Computed values

- titanium in P6_3/mmc, Fe_{Ti}: RPBE on r2SCAN geometries (remark: not checked against measurements) solution energy of Fe relative to bulk Fe 0.43 eV
- tungsten monocarbide in P-6m2, Be_{C}: PBEsol on r2SCAN geometries (remark: not checked against measurements) defect formation energy of dissolved Be, carbon chemical potential from diamond, Be from its bulk 3.67 eV
- niobium disilicide in P6_222, V_Nb–P complex, P next to 4 Nb and 9 Si, host Si displaced off the lattice sites, including the vacancy's formation, P taken from P2 gas, removed Nb referred to the pure element: r²SCAN (remark: not checked against measurements) solution energy without ZPE correction 3.71 eV, zero-point-corrected energy of solution ΔE_sol 3.73 eV
- an extra La atom in amorphous Ta4N, relaxed from the largest voids, mean over sites: r²SCAN (remark: not checked against measurements; a learned potential made the glass) solution energy referenced to bulk La 2.08 eV
- Ni in Fm-3m, interstitial I, ferromagnetic, most stable site, I takes a site of Ni and pushes that atom out, I next to 12 Ni, host Ni displaced off the lattice sites, I taken from HI with release of H2: RPBE (remark: not checked against measurements; the lowest interstitial has a host atom off its site, which may take a high barrier to reach; in the undisturbed crystal it would dissolve less, bind to vacancies more strongly and perhaps move faster; the small cell strains the interstitial, raising its energy) solution energy without ZPE correction 6.82 eV, zero-point-corrected energy of solution ΔE_sol 6.84 eV
- Zn atom inserted into amorphous HfO2, charge +2, Fermi level at mid-gap, mean over cells' lowest sites: DD-PBE0 on r2SCAN geometries (remark: not checked against measurements; a learned potential made the glass; the glass settled further in some cells) E_sol (ref. free Zn atom) -1.73 eV
- RuO2 in P42/mnm, S trapped at a vacancy of O, S next to 3 Ru and 1 O, including the vacancy's formation, S taken from S2 gas, removed O referred to the pure element: PBEsol on rescaled r2SCAN geometries (remark: not checked against measurements; run without spin, though r2SCAN would give the crystal moments) solution energy without ZPE correction 2.07 eV, zero-point-corrected dissolution energy (zero-point term from r²SCAN) 2.13 eV
- an extra Na atom in amorphous Ru72B28, relaxed from the largest voids, mean over sites: RPBE on r2SCAN geometries (remark: not checked against measurements; a learned potential made the glass) solution energy referenced to bulk Na 2.79 eV
- Mg atom inserted into amorphous Cu50Zr50, relaxed from the largest voids, mean over sites: PBEsol on r2SCAN geometries (remark: not checked against measurements; a learned potential made the glass) solution energy referenced to bulk Mg 0.86 eV, E_sol(TS) of the lowest-barrier hop, ref. bulk Mg 1.53 eV
- V2N in P-31m, O trapped at a vacancy of V, O next to 5 V and 2 N, including the vacancy's formation, O taken from O2 gas, removed V referred to the pure element: RPBE on rescaled r2SCAN geometries (remark: not checked against measurements) solution energy without ZPE correction -0.23 eV, zero-point-corrected dissolution energy (zero-point term from r²SCAN) -0.18 eV
- a-Y2O3, one N2 molecule, at one cell's lowest site, centred 1.41 Å from the nearest atom of the undisturbed glass, closest contact N to O 2.51 Å: r2SCAN on r2SCAN+rVV10 geometries (remark: not checked against measurements; a learned potential made the glass; bonds of the glass change; counted from a lower form of the glass) dissolution energy (referenced to the free gas, negative if favorable) 0.59 eV
- zirconium(IV) carbide in Fm-3m, Si_{C}: RPBE on r2SCAN geometries (remark: not checked against measurements) defect formation energy of dissolved Si, carbon chemical potential from diamond, Si from its bulk 2.49 eV
- NbB2 in P6/mmm, Mo on Nb's site: PBEsol on r2SCAN geometries (remark: not checked against measurements) heat of solution of molybdenum (references: bulk Mo and bulk Nb) 1.39 eV
- tantalum disilicide in P6_222, Nb_{Si}, rich limits set by the pure elements or spontaneous vacancies, ignoring other compounds: PBEsol on r2SCAN geometries (remark: not checked against measurements) dissolution energy of Nb from bulk Nb (Ta-rich) 1.35 eV, dissolution energy of Nb from bulk Nb (Si-rich) 2.22 eV
- rhodium aluminide in Pm-3m, Sc_{Al}: optB86b-vdW on r2SCAN geometries (remark: not checked against measurements) heat of solution of scandium (references: bulk Sc and bulk Al) -0.03 eV
- trimolybdenum silicide in Pm-3n, Na_{Mo}, rich limits set by the pure elements or spontaneous vacancies, ignoring other compounds: RPBE on r2SCAN geometries (remark: not checked against measurements) dissolution energy of Na from bulk Na (Mo-rich) 3.45 eV, dissolution energy of Na from bulk Na (Si-rich) 3.04 eV
- Fe atom inserted into amorphous HfO2, charge +3, Fermi level at mid-gap, mean over cells' lowest sites: HSE06 on r2SCAN geometries (remark: not checked against measurements; a learned potential made the glass; the glass settled further in some cells) E_sol (ref. free Fe atom) -3.34 eV
- Ga atom inserted into amorphous Y2O3, charge +1, Fermi level at mid-gap, mean over cells' lowest sites: PBEsol on r2SCAN geometries (remark: not checked against measurements; a learned potential made the glass; the glass settled further in some cells) solution energy referenced to bulk Ga -0.17 eV, E_sol (ref. free Ga atom) -3.24 eV
- CoSi2 in Fm-3m, interstitial V: PBEsol on r2SCAN geometries (remark: not checked against measurements) solution energy of V relative to bulk V -0.96 eV
- gold dialuminide in Fm-3m, In_{Au}: r²SCAN (remark: not checked against measurements) heat of solution of indium (references: bulk In and bulk Au) 2.16 eV
- hafnium(III) nitride in Fm-3m, K_{Hf}, rich limits set by the pure elements or spontaneous vacancies, ignoring other compounds: PBEsol on r2SCAN geometries (remark: not checked against measurements) dissolution energy of K from bulk K (Hf-rich) 3.86 eV, dissolution energy of K from bulk K (N-rich) 1.97 eV
- interstitially incorporated Mg in H-containing amorphous SiOCN (11% H), charge +1, Fermi level at mid-gap, mean over cells' lowest sites: HSE06 on r2SCAN geometries (remark: not checked against measurements; the glass is a bond-switching model; charge or spin leaves the guest in some cells; the glass settled further in some cells) E_sol (ref. free Mg atom) -1.22 eV
- AlOs in Pm-3m, V_Os–He complex, He next to 8 Al and 6 Os, including the vacancy's formation, He taken from He gas, removed Os referred to the pure element: PBEsol on rescaled r2SCAN geometries (remark: not checked against measurements) solution energy without ZPE correction 2.88 eV, zero-point-corrected dissolution energy (zero-point term from r²SCAN) 2.97 eV
- elemental iron in Im-3m, B_{i}, ferromagnetic, most stable site, B next to 6 Fe, B taken from B2H6 with release of H2: PBEsol on rescaled RPBE geometries (remark: the same calculation in RPBE missed its lab check on heats of solution) solution energy without ZPE correction 1.10 eV, solution energy including RPBE zero-point energy 0.79 eV